Simulation summary

[r2SCAN] CaAg3F12 in R-3c: magnetic moment at the Ag site = 0.06 μ_B
[r2SCAN] Ca5GaAl2 in I4/mcm: magnetic moment at the Ga site = -0.08 μ_B
[r2SCAN+rVV10] orthorhombic Cu2Mo(NH3)4(CN)8 in No. 43: magnetic moment at the Cu site = 0.68 μ_B
[r2SCAN] tetragonal Fe3 Ni1 in No. 123: magnetic moment at the Ni site = 0.96 μ_B
[r2SCAN] SrMnNiP2 in I-4m2: magnetic moment at the Mn site = 3.16 μ_B, magnetic moment at the Ni site = -0.25 μ_B, magnetic moment at the P site = -0.10 μ_B
[r2SCAN+rVV10] monoclinic Ce1 Cs3 Te6 U2 in No. 12: magnetic moment at the Ce site = 1.08 μ_B, magnetic moment at the U site = 2.82 μ_B
[r2SCAN] orthorhombic Fe1 Mn2 S4 in No. 74: magnetic moment at the Fe site = -3.65 μ_B
[r2SCAN+U+rVV10] tetragonal Fr2 I5 Ni1 in No. 107: magnetic moment at the Ni site = 1.29 μ_B
[r2SCAN+rVV10] monoclinic Cl5 Pu1 Rb1 in No. 15: magnetic moment at the Pu site = 3.82 μ_B
[r2SCAN] NaLi2PuCl6 in R3: magnetic moment at the Pu site = 4.71 μ_B
[r2SCAN] orthorhombic Co1 Cr2 Ni1 in No. 47: magnetic moment at the Co site = 1.39 μ_B, magnetic moment at the Ni site = 0.05 μ_B
[r2SCAN] rhombohedral Ru8 Sc1 Y3 in No. 160: magnetic moment at the Sc site = -0.09 μ_B